Relaxed structures from a DFT study of the step O-MoCl4* + BEt3 → O-MoEtCl3* + BEt2Cl (earlier: MoCl5 binds at O-H and loses Cl as HCl) on α-cristobalite SiO2(101) with 4.9 single silanols per nm²

They can include metastable forms, forms that only their symmetry keeps from distorting, and reference structures, such as a clean host or a free molecule. Many lattices were held, and may come from another functional. Learned potentials proposed many of the starting structures, and made any amorphous part.

A slab (2 C, 3 Cl, 20 H, 1 Mo, 64 O and 32 Si atoms, net moment 1 μB), relaxed in r2SCAN+rVV10 with the first 40 atoms held:
122
Lattice="12.8567 0 0 -2.0524 12.6918 0 0 0 21" pbc="T T F"
H 7.08 2.814 4.75
H 3.353 5.987 4.75
H -0.375 9.16 4.75
H 8.755 12.333 4.75
H 1.73 0.184 5.224
H 10.859 3.357 5.224
H 7.132 6.53 5.224
H 3.405 9.703 5.224
O 5.86 1.102 6.082
Si 6.589 2.542 6.105
O 2.133 4.275 6.082
Si 2.862 5.715 6.105
O 11.262 7.448 6.082
Si -0.866 8.888 6.105
O 7.535 10.621 6.082
Si 8.264 12.061 6.105
O 9.266 0.518 6.524
O 5.539 3.691 6.524
O 1.812 6.864 6.524
O 10.942 10.037 6.524
Si 2.254 0.294 6.593
O 0 2.816 6.648
Si 11.383 3.467 6.593
O 9.129 5.989 6.648
Si 7.656 6.64 6.593
O 5.402 9.162 6.648
Si 3.929 9.813 6.593
O 1.675 12.335 6.648
O 2.383 1.84 7.04
O 11.512 5.013 7.04
O 7.785 8.186 7.04
O 4.058 11.358 7.04
Si 5.232 0.017 7.095
Si 1.505 3.19 7.095
Si 10.634 6.363 7.095
Si 6.907 9.536 7.095
O 7.806 2.577 7.164
O 4.078 5.75 7.164
O 0.351 8.923 7.164
O 9.48 12.096 7.164
Si 9.107 1.718 7.603
O 10.409 2.675 7.616
Si 5.379 4.893 7.604
O 6.681 5.849 7.616
Si 1.649 8.063 7.599
O 2.95 9.023 7.62
Si 10.775 11.241 7.593
O -0.769 12.185 7.62
O 5.252 0.629 8.595
O 1.545 3.831 8.573
O 10.656 7.009 8.575
O 6.95 10.166 8.577
O 8.926 1.13 9.095
O 5.19 4.322 9.103
O 1.443 7.476 9.092
O 10.529 10.669 9.081
O 0.163 2.113 9.987
Si 0.915 3.546 10.027
O 9.281 5.322 10.026
Si 10.037 6.752 10.043
O 5.504 8.513 10.019
Si 6.32 9.913 10.037
Si 4.654 0.397 10.074
O 1.817 11.66 10.068
O -0.131 4.723 10.385
O 9.014 7.941 10.418
O 5.313 11.128 10.376
O 3.633 1.584 10.452
Si 9.463 1.334 10.613
Si 5.728 4.516 10.622
Si 1.981 7.619 10.61
Si 11.084 10.839 10.584
O -0.305 10.153 10.672
O 10.936 0.696 10.799
O 7.196 3.875 10.796
O 3.46 7.016 10.772
O 9.595 2.897 10.984
O 5.852 6.077 11.019
O 2.085 9.188 11.03
Si 1.209 10.531 11.031
O -1.583 12.386 11.012
Si 12.474 1.071 11.109
O 2.09 3.588 11.133
Si 8.73 4.256 11.122
O 11.237 6.775 11.13
Si 4.988 7.435 11.118
O 7.488 9.916 11.15
O 5.829 0.396 11.184
Si -0.339 5.868 11.512
Si 5.121 12.243 11.532
O 8.427 0.57 11.592
Si 3.414 2.761 11.556
O 4.701 3.737 11.597
O 0.963 6.833 11.59
Si 8.814 9.081 11.559
O 10.094 10.074 11.595
O -0.212 1.753 12.576
O 8.836 4.873 12.615
O 5.208 8.016 12.616
O 1.267 11.147 12.563
H 4.914 8.909 12.837
O 4.947 11.415 12.913
O 3.058 2.163 13.016
H 9.719 5.035 12.97
O -0.69 5.195 12.95
O 8.693 8.465 13.046
H 0.583 1.523 13.076
H -0.344 4.312 13.121
H 7.891 7.972 13.254
H 0.305 8.523 13.496
H -1.081 9.663 13.481
H 3.715 1.731 13.571
H 4.565 11.824 13.697
C -0.487 8.982 14.098
H -1.172 8.167 14.37
Mo 1.222 11.084 14.373
Cl 2.917 9.574 14.787
Cl -0.577 12.464 14.822
Cl 4.67 0.054 15.158
C 0.037 9.631 15.374
H 0.639 8.949 15.971
H -0.757 10.085 15.963

A slab (2 C, 3 Cl, 20 H, 1 Mo, 64 O and 32 Si atoms, net moment 1 μB), relaxed in rev-vdW-DF2 with the first 40 atoms held:
122
Lattice="12.8567 0 0 -2.0524 12.6918 0 0 0 21" pbc="T T F"
H 7.08 2.814 4.75
H 3.353 5.987 4.75
H -0.375 9.16 4.75
H 8.755 12.333 4.75
H 1.73 0.184 5.224
H 10.859 3.357 5.224
H 7.132 6.53 5.224
H 3.405 9.703 5.224
O 5.86 1.102 6.082
Si 6.589 2.542 6.105
O 2.133 4.275 6.082
Si 2.862 5.715 6.105
O 11.262 7.448 6.082
Si -0.866 8.888 6.105
O 7.535 10.621 6.082
Si 8.264 12.061 6.105
O 9.266 0.518 6.524
O 5.539 3.691 6.524
O 1.812 6.864 6.524
O 10.942 10.037 6.524
Si 2.254 0.294 6.593
O 0 2.816 6.648
Si 11.383 3.467 6.593
O 9.129 5.989 6.648
Si 7.656 6.64 6.593
O 5.402 9.162 6.648
Si 3.929 9.813 6.593
O 1.675 12.335 6.648
O 2.383 1.84 7.04
O 11.512 5.013 7.04
O 7.785 8.186 7.04
O 4.058 11.358 7.04
Si 5.232 0.017 7.095
Si 1.505 3.19 7.095
Si 10.634 6.363 7.095
Si 6.907 9.536 7.095
O 7.806 2.577 7.164
O 4.078 5.75 7.164
O 0.351 8.923 7.164
O 9.48 12.096 7.164
Si 9.108 1.714 7.623
O 10.418 2.676 7.647
Si 5.38 4.888 7.625
O 6.69 5.849 7.647
Si 1.65 8.058 7.621
Si 10.776 11.236 7.615
O 2.959 9.024 7.651
O -0.76 12.186 7.651
O 5.251 0.637 8.609
O 1.552 3.84 8.584
O 10.656 7.02 8.586
O 6.955 10.178 8.587
O 8.912 1.11 9.121
O 5.178 4.303 9.131
O 1.432 7.458 9.121
O 10.512 10.654 9.11
O 0.169 2.094 10.002
Si 0.908 3.548 10.043
O 9.281 5.309 10.045
O 5.503 8.5 10.03
Si 4.644 0.401 10.097
Si 10.027 6.757 10.062
Si 6.311 9.919 10.052
O 1.816 11.646 10.097
O -0.165 4.722 10.39
O 8.981 7.944 10.435
O 5.278 11.132 10.385
O 3.599 1.586 10.472
Si 9.475 1.309 10.644
Si 1.99 7.591 10.648
Si 11.092 10.813 10.619
Si 5.741 4.493 10.656
O -0.297 10.094 10.689
O 10.949 0.638 10.816
O 7.209 3.818 10.818
O 3.474 6.961 10.799
O 9.645 2.88 11.021
Si 12.489 1.048 11.142
O 5.9 6.063 11.058
O 2.126 9.169 11.079
Si 1.216 10.506 11.072
O -1.538 12.366 11.058
O 5.817 0.422 11.228
O 2.076 3.616 11.175
Si 8.745 4.234 11.159
O 11.229 6.802 11.167
Si 5.004 7.416 11.151
O 7.473 9.945 11.189
Si -0.358 5.858 11.547
O 8.434 0.558 11.646
Si 3.398 2.763 11.599
O 0.967 6.811 11.647
Si 8.793 9.079 11.603
Si 5.107 12.239 11.568
O 4.706 3.729 11.655
O 10.098 10.06 11.655
O -0.218 1.75 12.617
O 1.245 11.121 12.62
O 8.836 4.852 12.667
O 5.225 8.008 12.659
H 4.921 8.911 12.874
H 9.729 5.013 13.026
O -0.735 5.162 12.984
O 4.924 11.386 12.95
H 0.586 1.526 13.126
O 3.027 2.156 13.067
H -0.396 4.261 13.139
O 8.651 8.449 13.097
H 7.815 7.993 13.299
H 3.699 1.727 13.628
H 0.262 8.464 13.586
H -1.117 9.632 13.556
H 4.548 11.807 13.744
C -0.527 8.947 14.187
Mo 1.204 11.061 14.44
H -1.231 8.142 14.473
Cl 2.889 9.545 14.873
Cl -0.587 12.444 14.919
Cl 4.669 0.034 15.208
C 0.011 9.608 15.457
H 0.614 8.921 16.062
H -0.785 10.069 16.054

A slab (2 C, 3 Cl, 20 H, 1 Mo, 64 O and 32 Si atoms, net moment 1 μB), relaxed in PBEsol with the first 40 atoms held:
122
Lattice="12.8567 0 0 -2.0524 12.6918 0 0 0 21" pbc="T T F"
H 7.08 2.814 4.75
H 3.353 5.987 4.75
H -0.375 9.16 4.75
H 8.755 12.333 4.75
H 1.73 0.184 5.224
H 10.859 3.357 5.224
H 7.132 6.53 5.224
H 3.405 9.703 5.224
O 5.86 1.102 6.082
Si 6.589 2.542 6.105
O 2.133 4.275 6.082
Si 2.862 5.715 6.105
O 11.262 7.448 6.082
Si -0.866 8.888 6.105
O 7.535 10.621 6.082
Si 8.264 12.061 6.105
O 9.266 0.518 6.524
O 5.539 3.691 6.524
O 1.812 6.864 6.524
O 10.942 10.037 6.524
Si 2.254 0.294 6.593
O 0 2.816 6.648
Si 11.383 3.467 6.593
O 9.129 5.989 6.648
Si 7.656 6.64 6.593
O 5.402 9.162 6.648
Si 3.929 9.813 6.593
O 1.675 12.335 6.648
O 2.383 1.84 7.04
O 11.512 5.013 7.04
O 7.785 8.186 7.04
O 4.058 11.358 7.04
Si 5.232 0.017 7.095
Si 1.505 3.19 7.095
Si 10.634 6.363 7.095
Si 6.907 9.536 7.095
O 7.806 2.577 7.164
O 4.078 5.75 7.164
O 0.351 8.923 7.164
O 9.48 12.096 7.164
Si 9.111 1.716 7.619
O 10.416 2.678 7.635
Si 5.382 4.892 7.623
O 6.688 5.851 7.636
Si 1.651 8.061 7.617
O 2.957 9.024 7.64
Si 10.779 11.239 7.609
O -0.761 12.186 7.64
O 5.234 0.613 8.614
O 1.554 3.845 8.575
O 10.647 7.009 8.586
O 6.951 10.165 8.588
O 8.944 1.126 9.124
O 5.199 4.337 9.142
O 1.436 7.483 9.122
O 10.528 10.679 9.112
O 0.164 2.111 9.984
Si 0.904 3.56 10.027
O 5.468 8.529 10.041
Si 4.647 0.409 10.112
O 9.236 5.344 10.055
Si 10.016 6.768 10.061
Si 6.303 9.926 10.051
O 1.8 11.672 10.169
O -0.163 4.735 10.365
O 9.003 7.98 10.429
O 5.298 11.159 10.375
O 3.624 1.612 10.475
Si 11.072 10.858 10.629
Si 9.466 1.35 10.655
Si 5.714 4.543 10.68
Si 1.958 7.618 10.658
O -0.323 10.147 10.743
O 3.441 7.008 10.836
O 10.945 0.721 10.894
O 7.179 3.889 10.899
O 9.594 2.921 11.017
O 5.846 6.108 11.092
O 2.074 9.186 11.104
Si 1.19 10.533 11.131
O -1.568 12.407 11.063
O 5.834 0.439 11.22
Si 12.495 1.105 11.159
O 2.067 3.628 11.155
Si 8.725 4.283 11.189
O 11.215 6.793 11.161
Si 4.967 7.467 11.176
O 7.458 9.94 11.189
Si -0.372 5.853 11.53
O 8.433 0.579 11.643
Si 3.386 2.784 11.59
O 0.937 6.821 11.642
Si 8.792 9.101 11.597
Si 5.116 12.255 11.561
O 4.674 3.767 11.66
O 10.069 10.109 11.654
O -0.138 1.823 12.615
O 8.894 4.891 12.687
O 5.192 8.079 12.671
O 1.235 11.104 12.688
H 4.962 9.014 12.844
O -0.752 5.131 12.949
O 4.926 11.404 12.939
H 0.767 1.748 12.99
O 2.969 2.183 13.045
H 9.814 5.038 12.99
H -0.454 4.205 13.054
O 8.659 8.476 13.089
H 7.828 8.008 13.286
H 3.603 1.691 13.608
H -1.017 9.814 13.727
H 4.467 11.818 13.698
H 0.32 8.591 13.789
C -0.447 9.124 14.38
Mo 1.254 11.166 14.501
H -1.19 8.356 14.677
Cl 4.757 0.206 14.997
Cl 2.954 9.756 15.08
Cl -0.453 12.579 15.052
C 0.107 9.786 15.632
H 0.717 9.102 16.238
H -0.676 10.268 16.234
